* BiIn<sub>4</sub>Sb<sub>3</sub>S<sub>4</sub> (space group P1): PET-OMat-S+D3(BJ) (machine-learned potential) incompressibility 20 GPa
* ordered Cd<sub>0.2</sub>Zn<sub>0.8</sub>Se<sub>0.8</sub>Te<sub>0.2</sub> (space group R3m), 2 GPa: PBEsol+U V/N 23.4 Å3/atom
* ordered Ga<sub>0.25</sub>Al<sub>0.75</sub>As (space group P-4m2): r2SCAN meta-GGA (remark: without LO-TO splitting) highest optical phonon frequency at Γ 395 1/cm
* ordered Hf<sub>0.5</sub>Zr<sub>1.5</sub>N<sub>2</sub>Se (space group Cm): r2SCAN meta-GGA formation energy from the elements -1.88 eV per atom
* chalcopyrite ZnGeN<sub>2</sub>: HSE06 hybrid DFT formation energy from the elements -0.25 eV per atom
* Zn3CdO2Se2 (space group C2): DFT (PBEsol) V/N 17.3 Å3/atom
* Ag<sub>3</sub>LiI<sub>4</sub> (space group I-42m): GW (G0W0@PBEsol) calculated E<sub>g</sub> 3.17 eV
* AlGaHgTeSe<sub>3</sub> (space group P1): r2SCAN meta-GGA average distance from Se to its 3 nearest neighbors 2.514 Å
* Mg<sub>2</sub>SrTeO<sub>6</sub> (space group R-3), 10 GPa: HSE06 hybrid DFT calculated E<sub>g</sub> 5.51 eV
* In<sub>6</sub>P<sub>2</sub>As<sub>3</sub>Sb (space group Pmm2): DFT (PBEsol) Debye temperature Θ<sub>D</sub> from the average sound velocity 243.9 K
* BiCu<sub>3</sub>S<sub>4</sub> (space group I-42m): DFT (PBEsol) D(E) averaged from about 0.2 eV below to about 0.2 eV above E<sub>F</sub> 0.616 states/eV per atom
* CuW<sub>4</sub> (space group I4/mmm): MACE-MPA-0 (machine-learned potential) formation energy from the elements 0.25 eV per atom
* Rh4Fe (space group I4/m): HSE06 hybrid DFT (remark: not the ground state) D(E) averaged from about 0.2 eV below to about 0.2 eV above E<sub>F</sub> 0.654 states/eV per atom, spin polarization ratio near the Fermi energy 12.21 %, max. atomic spin moment m<sub>s</sub> 3.719 μB
* Sr2CuGa3 (space group Pmm2): r2SCAN meta-GGA electrical resistivity at 300 K 32.8 uOhm cm
* ordered Sr<sub>0.5</sub>Ca<sub>0.5</sub>Al<sub>2</sub>PtPb (space group Amm2): r2SCAN+SOC calculated E<sub>g</sub> 0.00 eV
* TiTa<sub>2</sub>Si<sub>2</sub>C<sub>5</sub> (space group P3m1), -3% biaxial strain parallel to (11-20): rMS-RPBEl D(E) averaged from about 0.2 eV below to about 0.2 eV above E<sub>F</sub> 0.251 states/eV per atom